Simulation summary

DFT (PBEsol) run on CaMgSb2 in Pmmn, No. 59, neutral H interstitial defect, 32-atom supercell (remark: doubtful: the cells may differ in a second way, such as a distortion that only some of them made, so their differences needn't come from the stated change) finished: displacement d_max of the most displaced host atom = 0.186 angstrom